First-principles data

Within r2SCAN, La$_3$Ga$_4$Si$_6$ [P-3m1, no. 164] is found to have an interband ε2 (0.5 eV) of 58, an interband ε2 (0.75 eV) of 35, an interband ε2 (1 eV) of 26, an interband ε2 (1.25 eV) of 23, an interband ε2 (1.5 eV) of 26 and an interband ε2 (2 eV) of 18.

Within r2SCAN, Eu$_3$Ga$_8$ [Immm, no. 71] is found to have a permittivity at 633 nm (ε1) of 3.5 and a permittivity at 633 nm (ε2) of 24.

Within HSE06, C$_{16}$H$_6$F$_{10}$N$_2$ [P-1, no. 2] is found to have a calculated least direct gap of 3.57 eV and a calculated band gap with spin-orbit coupling of 3.46 eV.

Y$_2$Ni$_7$Zn$_3$ [P2/m, no. 10] was studied in r2SCAN, where its field gradient Vzz (Y) equals 8.64 ×10²¹ V/m² and its field gradient's asymmetry (Y) equals 0.39.

C$_7$H$_8$ClN$_3$O$_4$ [Cc, no. 9] was studied in r²SCAN+rVV10, where its field gradient Vzz (Cl) equals 36.1 ×10²¹ V/m², its field gradient's asymmetry (Cl) equals 0.02, its quadrupole coupling size (Cl) equals 71.3 MHz and its highest NQR line (Cl) equals 35.7 MHz.

Rb$_3$BaMg$_2$Cl$_9$ [P-3m1, no. 164] was studied in r²SCAN+rVV10 shifted to the HSE06 gap, where its onset of direct absorption at 1 per μm equals 6.36 eV, its calculated onset above band gap equals 0.40 eV, its onset of direct absorption at 10 per μm equals 7.19 eV, its direct absorption at 589 nm equals 0.00 per μm and its efficiency of an ideal solar cell 0.5 μm thick by direct absorption equals 0.0 %.

Ac3Ni2AlO9 [P-3m1] was studied in r²SCAN+U, where its states at Fermi level with spin-orbit coupling equals 0.08 per eV per atom.

Within r²SCAN+rVV10, CeHIBr [P-3m1] is found to have a net magnetic moment of 0.25 μB per atom.

Within r2SCAN, CrRhPt$_2$ [P4/mmm, no. 123] is found to have a volume of 14.3 Å³ per atom.

Within r2SCAN, Sc4Ru7Ge6 [Im-3m] is found to have a field gradient Vzz (Sc) of 5.69 ×10²¹ V/m², a field gradient's asymmetry (Sc) of 0.00, a quadrupole coupling size (Sc) of 30.3 MHz, a highest NQR line (Sc) of 6.48 MHz, a field gradient Vzz (Ge) of 0.97 ×10²¹ V/m² and a field gradient's asymmetry (Ge) of 0.00.

HoRu2P2 [No. 139] was studied in r2SCAN, where its electrons per atom (filled shells, Ho 5d) equals 2.2, its band centre from the Fermi level (filled shells, Ho 5d) equals -3.45 eV, its electrons per atom (filled shells, Ru 4d) equals 7.4, its band centre from the Fermi level (filled shells, Ru 4d) equals -3.30 eV, its electrons per atom (filled shells, P 3p) equals 3.4 and its band centre from the Fermi level (filled shells, P 3p) equals -5.61 eV.

LaMnSi [P4/nmm, no. 129] was studied in r2SCAN, where its elastic constant (C11) equals 139 GPa, its elastic constant (C12) equals 27.2 GPa, its elastic constant (C13) equals 41.2 GPa, its elastic constant (C33) equals 71.3 GPa, its elastic constant (C44) equals 40.5 GPa and its elastic constant (C66) equals 54.7 GPa.

CaNiPt$_2$ [R-3m, no. 166] was studied in r2SCAN, where its states at Fermi level with spin-orbit coupling equals 0.59 per eV per atom and its cohesive energy with spin-orbit coupling equals 4.92 eV/atom.

SrAlGe [P6$_3$/mmc, no. 194] was studied in r2SCAN, where its wavelength (dip in reflectance) equals 670 nm and its reflectance (dip in reflectance) equals 38 %.

La$_2$YAu$_2$Zn$_2$Si$_4$ [Immm, no. 71] was studied in r2SCAN, where its states at the Fermi level per eV per atom of its element (La 5d) equals 0.66, its states at the Fermi level per eV per atom of its element (La 4f) equals 0.079, its states at the Fermi level per eV per atom of its element (Y 4d) equals 0.93, its states at the Fermi level per eV per atom of its element (Au 5d) equals 0.11, its states at the Fermi level per eV per atom of its element (Zn 3d) equals 0.017 and its states at the Fermi level per eV per atom of its element (Si 3p) equals 0.21.

La2AgGaTe5 [Cmc21] was studied in r²SCAN+rVV10, where its calculated least direct gap with spin-orbit coupling equals 0.62 eV.

BaTaAsO$_6$ [P312, no. 149] was studied in r2SCAN, where its mean Bader basin volume (Ba) equals 25.7 Å³, its mean Bader basin volume (Ta) equals 9.2 Å³, its mean Bader basin volume (As) equals 6.0 Å³ and its mean Bader basin volume (O) equals 15.2 Å³.

Within r2SCAN, TiPd2 [Immm] is found to have an absorption of a small sphere in water (400 to 700 nm) of 7.9 μm²/μm³ and an absorption of a small sphere in water (700 to 1350 nm) of 5.4 μm²/μm³.

Zr$_2$NbRu$_3$ [Cmmm, no. 65] was studied in r2SCAN, where its interband ε2 (0.5 eV) equals 62, its interband ε2 (0.75 eV) equals 44, its interband ε2 (1 eV) equals 30, its interband ε2 (1.25 eV) equals 26, its interband ε2 (1.5 eV) equals 24 and its interband ε2 (2 eV) equals 25.

ErCd$_3$ [Cmcm, no. 63] was studied in r2SCAN, where its resistivity times mean free path along worst axis equals 21.7 ×10⁻¹⁶ Ω m².

C6H8CoO4 [P2/c] was studied in r²SCAN+rVV10 shifted to the HSE06 gap, where its refractive index at 589 nm (at 37° from a) equals 1.55, its refractive index at 589 nm (along b) equals 1.61 and its refractive index at 589 nm (at 36° from c) equals 1.64.

Within r²SCAN+rVV10, BaPb$_8$As$_6$ [R-3, no. 148] is found to have a states at the Fermi level of 0.031 per eV per atom.

Within r2SCAN, PtCuAu$_2$ [P4mm, no. 99] is found to have a permittivity at 633 nm (ε1) of -11 and a permittivity at 633 nm (ε2) of 16.

Zr2FeRu [P4/mmm] was studied in r2SCAN, where its formation energy equals -0.38 eV per atom.